Simulation summary

tetragonal MgIrLi₂ (space group P4/mmm) by HSE03 (remark: doubtful: it includes the strain energy of another functional's geometry) → relative energy E_rel (reference: I4/mmm structure) 22.62 meV atom⁻¹